UTaO5 [Pbcm, #57] | r2SCAN+U | total magnetic moment per atom: 0.00 μB per atom
CaIn2AlH4 [I-42m] | r2SCAN+rVV10 | formation enthalpy: -0.02 eV atom⁻¹
Li2ScO2F [P-3m1] | r²SCAN | density ρ: 3.16 g cm⁻³ | energy relative to competing phases: 50 meV/atom | energy of cohesion: 5.46 eV atom⁻¹
TlHf3Te2 [P4/mmm, #123] | r2SCAN+rVV10 | computed band-gap energy: 0.00 eV
Li2Bi4I [R-3m, #166] | r2SCAN+rVV10 | formation enthalpy: -0.38 eV atom⁻¹
SmNb3O9 [Pna21, #33] | HSE06 (remark: 4f levels left out) | computed band-gap energy: 3.62 eV
LiCu3 [P63/mmc, #194] | PBEsol | density ρ: 7.20 g cm⁻³ | energy relative to competing phases: 14 meV/atom | electronic DOS g(EF): 0.25 per eV per atom
CaAl2SiC3 [P63mc, #186] | HSE06 | computed direct gap Eg^dir: 2.47 eV
K3SbO [P3m1] | r2SCAN+rVV10 | total magnetic moment per atom: 0.00 μB per atom
Cu2BeSnS4 [I-42m, #121], (001) facet | r²SCAN (remark: may be polar) | specific surface energy: 1.29 J/m^2
Hf5Au10Zn3In2 [I4/mmm, #139] | r²SCAN | formation enthalpy: -0.46 eV atom⁻¹
LiLa2I3 [I4/mmm, #139] | HSE06 | computed band-gap energy: 0.00 eV
La6Ac2O10NF [Pm] | r²SCAN | formation enthalpy: -3.50 eV atom⁻¹
Ti6C2N [P42/mnm, #136] | r²SCAN | formation enthalpy: -0.99 eV atom⁻¹
Be4ZrN4 [Cmcm, #63] | HSE06 with spin-orbit coupling where it matters, at 300 K | m*_DOS,h (HSE06): 2.83 m_0
MgZn4TeO8 [P43212, #96], Li(Zn) center | the study of a defect (r2SCAN, against HSE06's band edges, with one trapped carrier's self-interaction removed) | dopant formation energy at mid-gap: 0.85 eV